[r2SCAN ΔSCF] amorphous InGaZnO4, In atom (neighbours O at 2.08, 2.14, 2.18, 2.19 and 2.27 Å; H at 1.90 Å; nearest metal Ga at 2.98 Å; 1.9 Å from the defect) at an O vacancy holding two H (charge 0; as two H on metals; the missing O was bonded to 3 In and 1 Zn; nearest metals In at 1.8 Å, Zn at 2.0 Å, In at 2.2 Å, In at 2.6 Å and Ga at 3.5 Å) (remark: not checked against measurements; a learned potential made the glass; includes a lasting rearrangement of the glass): ΔBE(In 3d) relative to the In mean in the defect-free film = -0.14 eV